Simulation summary

Crystal; Symmetry; System; measured; Functional; Result
AgInI₄; I4̄; -; -; r²SCAN+rVV10; "crystallographic density D_x 5.05 g/cm3; E_hull (compound itself excluded from the hull) -3 meV atom⁻¹; atomisation energy per atom 2.44 eV per atom"
B2 YTl; -; nonmagnetic calculation; -; r2SCAN meta-GGA; "crystallographic density D_x 8.98 g/cm3; DOS at E_F 0.698 per eV per atom"
BiGeTe₃; R3̄; -; -; r²SCAN+rVV10; "crystallographic density D_x 6.51 g/cm3; E_hull (compound itself excluded from the hull) -30 meV atom⁻¹; atomisation energy per atom 3.02 eV per atom"
As4S4; C2/c; -; As4S4 (realgar, P21/c): density = 3.59 g/cm³ (X-ray cell); r²SCAN+D4; "crystallographic density D_x 3.50 g/cm3; E_hull (compound itself excluded from the hull) -7 meV atom⁻¹"